Simulation summary

PBE0-D3(BJ)/SMD//B3LYP-D4 predicts that the aqueous cleavage of the Si-P bond of SiF3-PH2 (a cluster model of phosphorus-doped silicon) by HF (extra explicit waters: 3, etchant: 1 M, mechanism: associative) (remark: this method missed its lab check) has a Gibbs free energy of the reactant complex relative to the separated reactants at 25 °C of 37.2 kJ mol⁻¹, a G$_{rel}$ of the 1st TS (Si–F formation with 2-fold H transfer, 25 °C, separated reactants as reference) of 38.0 kJ mol⁻¹, a ΔG(INT1, adduct) at 25 °C relative to separated reactants of 6.4 kJ mol⁻¹, a Gibbs free energy of TS2 (2 H transfers) relative to the separated reactants at 25 °C of 28.7 kJ mol⁻¹, a ΔG of the second intermediate vs. separated reactants (adduct, 25 °C) of -13.3 kJ mol⁻¹ and a ΔG(TS3, Si–O formation) vs. separated reactants at 25 °C of -2.3 kJ mol⁻¹. ωB97M-V/SMD//B3LYP-D4 gives H$_3$PO$_4$-promoted hydrolytic Ge-H bond rupture in the GeH$_2$(GeH$_3$)-H germanium cluster in water (direct mechanism with no adduct intermediate, 3 additional explicit waters, etchant concentration 1 mol/L) (remark: this method missed its lab check) a Gibbs free energy of the reactant complex relative to the separated reactants at 25 °C of 29.9 kJ mol⁻¹, a free energy change at 25 °C from the separate reactants to the transition state for Ge-O bond making, Ge-H bond breaking and 2 H transfers of 155.5 kJ mol⁻¹ and a G$_{rel}$ of the product complex (25 °C, reference: infinitely separated reactants) of 31.6 kJ mol⁻¹. r²SCAN-D4/SMD//B3LYP-D4 gives water attack that cleaves the Zr–N bond of the oxidized zirconium nitride surface model ZrF$_3$-NH$_2$ in an aqueous medium (hydrolytic cleavage in neat water with 3 additional explicit waters) (remark: this method missed its lab check; includes the metal's uptake of water; the metal may hold too few waters) a Gibbs free energy of the reactant complex relative to the separated reactants at 25 °C of -148.0 kJ mol⁻¹, a free energy barrier to Zr–N bond breaking measured from the isolated reactants at 25 °C of -101.6 kJ mol⁻¹ and a G$_{rel}$ of the product complex (25 °C, reference: infinitely separated reactants) of -150.4 kJ mol⁻¹. PBE0-D3(BJ)/SMD//B3LYP-D4 gives the HO$_2$⁻-mediated cleavage of the Si-N bond of the silicon nitride cluster model Si(NHSiH$_3$)$_2$(NH$_2$)-NH$_2$ in water, the O-O bond of HO$_2$⁻ staying intact (extra explicit waters: 3, etchant: 1 M, mechanism: associative) (remark: this method missed its lab check) a Gibbs free energy of the reactant complex relative to the separated reactants at 25 °C of 15.1 kJ mol⁻¹, a Gibbs free energy of the first transition state (Si-O bond formation) relative to the separated reactants at 25 °C of 38.5 kJ mol⁻¹, a ΔG(INT1, adduct) at 25 °C relative to separated reactants of 25.7 kJ mol⁻¹, a relative free energy of the second transition structure (H transfer) at 25 °C, with the sum of the isolated reactants set to zero of 32.6 kJ mol⁻¹, a ΔG of the second intermediate vs. separated reactants (adduct, 25 °C) of 14.7 kJ mol⁻¹ and a G(INT3, adduct) − G(separated reactants) at 25 °C of 16.8 kJ mol⁻¹. r²SCAN-D4/SMD//B3LYP-D4 predicts that Si-Si bond cleavage in Si(SiH$_3$)F$_2$-SiH$_3$ (a cluster model of silicon) by HF$_2$⁻ in aqueous solution (no further explicit solvent waters, etchant at 1 M, associative pathway) (remark: this method missed its lab check; with so few waters the separated reactants lie too high, so the etchant seems too reactive) has a Gibbs free energy of the reactant complex relative to the separated reactants at 25 °C of 17.8 kJ mol⁻¹, a ΔG(INT) vs. separated reactants (adduct, 25 °C) of -15.1 kJ mol⁻¹, a ΔG(TS2) vs. separated reactants (Si-Si breaks, H transfer, 25 °C) of 39.2 kJ mol⁻¹ and a G$_{rel}$ of the product complex (25 °C, reference: infinitely separated reactants) of -154.0 kJ mol⁻¹. LC-ωPBE-D3(BJ)/SMD//B3LYP-D4 predicts that the aqueous cleavage of the In-O bond of InF2(H2O)-OIn(OH)2(H2O) (a cluster model of In2O3) by HF2⁻ (3 further explicit waters, etchant at 1 mol/L, a path on which the metal first binds the new group) (remark: this method missed its lab check; includes the metal's uptake of water; the metal may hold too few waters; forms with a further bridge, which can be much lower, were left out) has a Gibbs free energy of the reactant complex relative to the separated reactants at 25 °C of -71.0 kJ mol⁻¹, a Gibbs free energy of TS2 (In–F bond formation) relative to the separated reactants at 25 °C of -48.9 kJ mol⁻¹ and a relative Gibbs energy of IM3 (bond unbroken, new non-aqua ligand on the metal center, separated reactants = 0, 25 °C) of -44.1 kJ mol⁻¹. LC-ωPBE-D3(BJ)/SMD//B3LYP-D4 gives aqueous Hf–N bond scission via acid hydrolysis with H$_3$O⁺ in a Hf(OH)$_3$-NHHf(OH)$_3$ cluster representing the oxidized surface of hafnium nitride (3 additional explicit water molecules, 1 M etchant, hydrolysis) (remark: this method missed its lab check; includes the metal's uptake of water; the metal may hold too few waters; forms with a further bridge, which can be much lower, were left out) a Gibbs free energy of the reactant complex relative to the separated reactants at 25 °C of -196.7 kJ mol⁻¹. r²SCAN-D4/SMD//B3LYP-D4 gives the attack of HF$_2$⁻ on Si(OH)$_3$-CH$_2$Si(OH)$_3$ (a cluster representing SiC or SiCO) with Si–C cleavage in water (extra explicit waters: 3, etchant: 1 M, mechanism: associative) (remark: this method missed its lab check) a Gibbs free energy of the reactant complex relative to the separated reactants at 25 °C of -5.6 kJ mol⁻¹, a Gibbs free energy of the first transition state (Si-F bond formation) relative to the separated reactants at 25 °C of 44.4 kJ mol⁻¹, a ΔG(INT) vs. separated reactants (adduct, 25 °C) of 22.0 kJ mol⁻¹, a ΔG‡(TS2) with respect to the separated reactants for Si–C scission with H transfer at 25 °C of 117.7 kJ mol⁻¹ and a G$_{rel}$ of the product complex (25 °C, reference: infinitely separated reactants) of -109.6 kJ mol⁻¹. PBE0-D3(BJ)/SMD//B3LYP-D4 predicts that the oxidation of the Si-H bond of SiF$_3$-H by H$_2$O$_2$ in aqueous HCl (3 additional explicit water molecules, 1 M preassociated etchant, stepwise oxidation) (remark: this method missed its lab check) has a Gibbs free energy of the reactant complex relative to the separated reactants at 25 °C of 31.4 kJ mol⁻¹, a ΔG(INT) vs. separated reactants (adduct, 25 °C) of 42.6 kJ mol⁻¹, a Gibbs energy of the second transition state relative to the separated reactants (Si-O forms, H-O forms, Si-H breaks, O-O breaks and H transfer, 25 °C) of 79.1 kJ/mol and a G$_{rel}$ of the product complex (25 °C, reference: infinitely separated reactants) of -427.5 kJ mol⁻¹. LC-ωPBE-D3(BJ)/SMD//B3LYP-D4 gives the silicon nitride wet-etch step in which two HF molecules cleave the Si-N bond of the model cluster Si(OH)$_2$F-NHSiH$_3$ in water (1 M pre-complexed etchant, +3 explicit H2O, associative route) (remark: this method missed its lab check) a Gibbs free energy of the reactant complex relative to the separated reactants at 25 °C of 20.6 kJ mol⁻¹, a Gibbs free energy of the first transition state (Si-F bond formation) relative to the separated reactants at 25 °C of 45.1 kJ mol⁻¹, a ΔG(INT) vs. separated reactants (adduct, 25 °C) of -10.5 kJ mol⁻¹, a Gibbs free energy of TS2 (Si–N bond cleavage) relative to the separated reactants at 25 °C of 2.8 kJ mol⁻¹ and a G$_{rel}$ of the product complex (25 °C, reference: infinitely separated reactants) of -55.2 kJ mol⁻¹. r²SCAN-D4/SMD//B3LYP-D4 predicts that the Si–N scission reaction between F⁻ and a water-solvated silicon nitride cluster (SiF$_3$-NHSiH$_3$) (extra explicit waters: 6, etchant: 1 M, mechanism: associative) (remark: this method missed its lab check) has a Gibbs free energy of the reactant complex relative to the separated reactants at 25 °C of 8.9 kJ mol⁻¹, a Gibbs free energy of the first transition state (Si-F bond formation) relative to the separated reactants at 25 °C of 19.9 kJ mol⁻¹, a ΔG(INT1, adduct) at 25 °C relative to separated reactants of -35.0 kJ mol⁻¹, a Gibbs free energy of TS2 (Si–O bond formation) relative to the separated reactants at 25 °C of -7.0 kJ mol⁻¹, a ΔG of the second intermediate vs. separated reactants (adduct, 25 °C) of -13.4 kJ mol⁻¹ and a Gibbs free energy of TS3 (H transfer) relative to the separated reactants at 25 °C of -14.0 kJ mol⁻¹. ωB97M-V/SMD//B3LYP-D4 gives the aqueous cleavage of the Si-N bond of SiF3-N(CH3)2 (a cluster model of SiCN) by HF (3 further explicit waters, etchant at 1 mol/L, associative path) (remark: this method missed its lab check) a Gibbs free energy of the reactant complex relative to the separated reactants at 25 °C of 31.1 kJ mol⁻¹, a free energy of TS1 (Si–F formation with H transfer) relative to the isolated reactants at 25 °C of 47.0 kJ mol⁻¹, a ΔG(INT1, adduct) at 25 °C relative to separated reactants of 15.4 kJ mol⁻¹, a ΔG of the second intermediate vs. separated reactants (adduct, 25 °C) of -65.8 kJ mol⁻¹, a ΔG(TS3, Si–O formation) vs. separated reactants at 25 °C of -53.0 kJ mol⁻¹ and a G(INT3, adduct) − G(separated reactants) at 25 °C of -84.9 kJ mol⁻¹. r²SCAN-D4/SMD//B3LYP-D4 predicts that Si–O bond cleavage in the low-k organosilicate cluster model Si(CH$_3$)$_2$(OH)–OSiH$_3$ by HF with HCl in aqueous solution (1 M pre-complexed etchant, +3 explicit H2O, associative route) (remark: this method missed its lab check) has a Gibbs free energy of the reactant complex relative to the separated reactants at 25 °C of 15.1 kJ mol⁻¹, a free energy of TS1 (Si–F formation with H transfer) relative to the isolated reactants at 25 °C of 65.8 kJ mol⁻¹, a ΔG(INT1, adduct) at 25 °C relative to separated reactants of 60.7 kJ mol⁻¹, a relative free energy of the second transition structure (H transfer) at 25 °C, with the sum of the isolated reactants set to zero of 65.2 kJ mol⁻¹, a ΔG of the second intermediate vs. separated reactants (adduct, 25 °C) of 62.1 kJ mol⁻¹ and a G$_{rel}$ of the product complex (25 °C, reference: infinitely separated reactants) of -0.5 kJ mol⁻¹. ωB97M-V/SMD//B3LYP-D4 predicts that the OH⁻-mediated aqueous cleavage, with N(CH$_3$)$_4$⁺, of the Si-Si bond of Si(OH)-Si at a cage corner, in a ten-atom silicon cluster model capped with H mimicking a (111) face (direct mechanism with no adduct intermediate, 3 additional explicit waters, preformed etchant complex at 1 mol/L) (remark: this method missed its lab check) has a Gibbs free energy of the reactant complex relative to the separated reactants at 25 °C of -25.9 kJ mol⁻¹, a ΔG(TS1) vs. separated reactants (Si-O forms, Si-Si breaks, H transfer, 25 °C) of 42.2 kJ mol⁻¹, a Gibbs free energy change from the separated reactants to the bond-cleaved intermediate bearing a new group on the central atom at 25 °C of -6.2 kJ mol⁻¹, a relative free energy of the second transition structure (H transfer) at 25 °C, with the sum of the isolated reactants set to zero of 9.0 kJ mol⁻¹ and a G$_{rel}$ of the product complex (25 °C, reference: infinitely separated reactants) of -95.8 kJ mol⁻¹. ωB97M-V/SMD//B3LYP-D4 gives Cd–Te bond scission in Cd(OH)(H$_2$O)$_2$-TeH, a molecular model of CdTe, via acidic hydrolysis with H$_3$O⁺ in water (3 additional explicit water molecules, 1 M etchant, hydrolysis) (remark: this method missed its lab check; a structure keeps a stray imaginary mode; includes the metal's uptake of water; the metal may hold too few waters) a Gibbs free energy of the reactant complex relative to the separated reactants at 25 °C of -48.0 kJ mol⁻¹, an activation free energy with respect to the isolated reactants at 25 °C (Cd–O formation with Cd–Te scission) of -1.4 kJ mol⁻¹ and a G$_{rel}$ of the product complex (25 °C, reference: infinitely separated reactants) of -14.2 kJ mol⁻¹. r²SCAN-D4/SMD//B3LYP-D4 predicts that the aqueous oxidation of the Ge-Ge bond of GeH-Ge at a corner of a ten-atom cage cut from germanium and capped with H, as on a (111) face (a cluster model of germanium) by H2O2 (+3 explicit H2O, 1 M etchant, 1-step oxidation) (remark: this method missed its lab check) has a Gibbs free energy of the reactant complex relative to the separated reactants at 25 °C of 25.4 kJ mol⁻¹, a Gibbs energy of the transition state relative to the separated reactants (2 Ge-O bonds form, Ge-Ge breaks, O-O breaks and 4 H transfers, 25 °C) of 107.7 kJ mol⁻¹ and a G$_{rel}$ of the product complex (25 °C, reference: infinitely separated reactants) of -309.8 kJ mol⁻¹.